Computed values

G0W0@r2SCAN (with r2SCAN's spin-orbit coupling added) run on TlAlO2 (Fd-3m) finished: calculated Eg^dir (G0W0+SOC) = 3.26 eV, calculated Eg,dir − Eg (G0W0+SOC) = 0.00 eV
HSE06 run on NaBe2(BO3)F2 (P321) finished: calculated smallest valence-to-conduction band separation at the same k-point = 7.23 eV
HSE06 run on Ba2CrOsO6 (P-6m2) finished: magnetic moment per atom = 0.00 μB/atom
a fit to the RPA's screening (on r2SCAN's bands) run on ordered BeIn0.75Al1.25S4 (P-4) finished: reciprocal screening length = 1.25 Å⁻¹
r2SCAN+U run on FeNb2O6 (P42/mnm) finished: maximum magnetic moment on an individual atom = 3.49 μ_B, net magnetization = 0.00 T, ferromagnetic stabilization energy relative to the lowest competing magnetic order = -3 meV per magnetic atom; vs expt.: FeNb2O6 (Pbcn): ordered moment = 3.87 μB (for Fe, 4.2 K)
r2SCAN run on Rb3La2Ta3O12 (R-3m) finished: density = 7.26 g/cm³, decomposition energy (negative if stable) = 86 meV/atom, energy of cohesion = 6.41 eV per atom
r2SCAN+U run on γ-LiFeO2 finished: density = 4.40 g/cm³; vs expt.: LiFeO2 (cubic, Fm-3m): density = 4.368 g/cm³ (single crystal)
r2SCAN+rVV10 run on Fr2AgTaS4 (Fddd) finished: density = 5.41 g/cm³, decomposition energy (negative if stable) = -33 meV/atom
r2SCAN run on Li2AgLuCl6 (C2/m) finished: density = 3.66 g/cm³, decomposition energy (negative if stable) = 9 meV/atom, energy of cohesion = 3.79 eV per atom
G0W0@r2SCAN (with r2SCAN's spin-orbit coupling added) run on Bi2CdSe4 (C2/m) finished: calculated Eg^dir (G0W0+SOC) = 1.30 eV, calculated Eg,dir − Eg (G0W0+SOC) = 0.10 eV
r2SCAN run on MgPdGa2 (Cmcm) finished: V/N = 16.9 A^3/atom
PBE run on BaRu2O6 (P-31m) finished: density = 5.28 g/cm³, decomposition energy (negative if stable) = -66 meV/atom, energy of cohesion = 5.28 eV per atom
r2SCAN+rVV10 run on CsRbCr2Br6 (P21) finished: V/N = 31.0 A^3/atom
HSE06 run on LiBe(SO4)F (Cc) finished: calculated band-gap energy = 8.33 eV
r2SCAN run on inverse spinel Co2MnO4 (Imma) finished: formation energy = -1.57 eV per atom
HSE06 run on LaAsS (Pnma) finished: V/N = 23.7 A^3/atom